First-principles data

PF/Co(0001) adsorption system by rev-vdW-DF2 -> shortest P–Co bond length between adsorbate and surface 2.12 Å, intramolecular F–P bond length of the adsorbed species 1.60 Å